First-principles data

crystal	symmetry	functional	result
orthorhombic ordered Cd<sub>0.6</sub>Zn<sub>0.4</sub>S<sub>0.8</sub>Te<sub>0.2</sub>	Imm2	PBEsol0	calculated band gap E<sub>g</sub> 1.92 eV
CsIrS2	P-3m1	AK13	direction-averaged optical dielectric constant 7.248; mean long-wavelength refractive index 2.692